a-InZnO (In:Zn = 1:1), 36 Zn atoms, non-defective cell, melt-quench realization 7 by DFT (r2SCAN) (remark: not checked against measurements; a learned potential made the glass) -> mean initial-state Zn 1s binding-energy shift (of the 35 bonded to 4 O, relative to the mean of all) 0.01 eV